NiAs-type manganese selenide by DFT (PBE) -> density 5.80 g/cm³, cohesive energy 3.69 eV/atom [observed: MnSe (cubic, Fm-3m): density 5.45 g/cm³ (298 K); MnSe (α, Fm-3m): cohesive energy 697.9 kJ/mol, or 3.617 eV per atom (0 K, mass spectrometry)]
LaRhIn (P-62m) by DFT (r2SCAN) -> density 8.49 g/cm³, energy above competing phases 15 meV/atom, cohesive energy 4.73 eV/atom, states at Fermi level 0.78 per eV per atom